compound & system & method & remark & work function difference (coated minus uncoated) [eV] \\
\hline
bare Cu(100) surface & ordered monolayer of the carboxylic acid C8H8O2 (R-COOH → RCOO* + ½ H2, R = benzyl), 5.26 molecules/nm², 2 per cell & BEEF-vdW on rev-vdW-DF2 geometries & this kind of calculation missed its lab check; such changes were mostly too negative & -0.44 \\